| Compound | Symmetry | Method | Remark | Threshold energy for direct absorption of 1 per micrometer [eV] | Calculated offset of the absorption onset above the band gap [eV] | Threshold energy for direct absorption of 10 per micrometer [eV] | Direct absorption coefficient at 589 nm [per μm] | Ideal solar cell efficiency for a 0.5 μm thick absorber with direct absorption only [%] |
|---|---|---|---|---|---|---|---|---|
| C6H11O5N | P1 | r2SCAN+rVV10 shifted to the HSE06 gap | - | 6.75 | 0.15 | 7.50 | 0.00 | 0.0 |
| tetragonal Al₄Ba₃F₄O₁₆Sr₉ | P422 | r2SCAN shifted to the HSE06 gap | - | 6.51 | 0.46 | 7.07 | 0.00 | 0.0 |
| K8OBr3Cl3 | R-3m | r2SCAN+rVV10 shifted to the HSE06 gap | - | 3.24 | 0.16 | 5.88 | 0.00 | 2.3 |
| orthorhombic NbO₆Sr₂Tm | Imm2 | r2SCAN shifted to the HSE06 gap | 4f levels left out | 4.92 | 0.39 | 5.17 | 0.00 | 0.0 |
| C16H13N3S | P-1 | r2SCAN+rVV10 shifted to the HSE06 gap | - | 3.18 | 0.10 | 3.26 | 0.00 | 2.9 |
| trigonal ClH₂Na₃ | P3̄m1 | r2SCAN shifted to the HSE06 gap | - | 5.25 | 0.20 | 5.54 | 0.00 | 0.0 |
| tetragonal Ba₄Cl₃H₄I | P4mm | r2SCAN+rVV10 shifted to the HSE06 gap | - | 5.11 | 0.97 | 5.46 | 0.00 | 0.0 |
| Cs3V4O8(TeO3)2Cl | Pnnm | r2SCAN+U shifted to the HSE06 gap | - | 3.41 | 0.03 | 3.50 | 0.00 | 1.5 |
| CsPt(HF2)F4 | C2 | r2SCAN shifted to the HSE06 gap | - | 4.60 | 0.10 | 6.87 | 0.00 | 0.0 |
| monoclinic Cl₅GaMn | C2/c | r2SCAN+U+rVV10 shifted to the HSE06 gap | - | 4.82 | 0.38 | 5.57 | 0.00 | 0.0 |
| monoclinic C₁₈H₈Cl₄O₂ | C2/c | r2SCAN+rVV10 shifted to the HSE06 gap | - | 4.00 | 0.29 | 4.55 | 0.00 | 0.0 |
| monoclinic Cs₂F₅Yb | C2/m | r2SCAN shifted to the HSE06 gap | - | 6.64 | 0.01 | 9.66 | 0.00 | 0.0 |
| orthorhombic copper(II) tantalate | Pmmm | r2SCAN shifted to the HSE06 gap | - | 3.60 | 0.46 | 3.88 | 0.00 | 0.9 |
| monoclinic Na₃S₆Tb₂Tm | C2/m | r2SCAN shifted to the HSE06 gap | 4f levels left out | 4.02 | 0.82 | 4.08 | 0.00 | 0.0 |
| monoclinic C₇H₁₄BiNO₂S₂ | P2₁ | r2SCAN shifted to the HSE06 gap + spin-orbit coupling | - | 3.55 | 0.04 | 3.66 | 0.00 | 1.1 |
| triclinic sodium dipotassium citrate | P1̄ | r2SCAN+rVV10 shifted to the HSE06 gap | - | 6.64 | 0.40 | 7.43 | 0.00 | 0.0 |